Simulation summary

Task: estimate the LDA on r²SCAN+rVV10 geometries result for a t-HfO2 (100) slab in vacuum (P42/nmc, 8 cation layers) (planes indexed using lattice constants 3.6, 3.6, 5.2 Å, after adsorption of 2 H2O on each face of the 37 Å² cell) (remark: not checked against measurements).
Answer: energy relative to the bulk monoclinic (P21/c) phase and free H2O at 0 K 118.5 meV per cation and energy of the crystal that it was cut from relative to the bulk monoclinic (P21/c) phase 114.6 meV per cation

Task: estimate the one-shot HSE06 on r²SCAN+rVV10 orbitals and geometries result for a Pca2_1 Hf0.5Zr0.5O2 (110) slab in vacuum (8 cation layers) (P ∥ c, alternating Hf/Zr planes, 1 H2O(ads)/37 Å² on each face) (remark: not checked against measurements).
Answer: energy relative to the bulk monoclinic (P21/c) phase and free H2O at 0 K 268.8 meV per cation and energy of the crystal that it was cut from relative to the bulk monoclinic (P21/c) phase 66.7 meV per cation

Task: estimate the r²SCAN on r²SCAN+rVV10 geometries result for an unsupported 6-cation-layer ZrO2 (010) slab cleaved from the antipolar Pbca phase (planes indexed using lattice constants 10.1, 5.3, 5.1 Å, after adsorption of 5 H2O on each face of the 51 Å² cell) (remark: not checked against measurements).
Answer: energy relative to the bulk monoclinic (P21/c) phase and free H2O at 0 K -34.5 meV per cation and energy of the crystal that it was cut from relative to the bulk monoclinic (P21/c) phase 39.8 meV per cation